First-principles data

4H-SiC(0001) with one Si–H bond at every outermost Si atom, band of the antisymmetric C-H stretch of CH3 bonded to N (the highest in wavenumber of 3 such; 3 modes per cell) at the reacting site after the step Si-H* + Hf(NMe2)4 → Si-Hf(NMe2)3* + HNMe2, cell area 1.0 nm² by PBEsol (remark: not checked against measurements; the product may have lower forms) -> out-of-plane IR intensity per cell 0.3 km/mol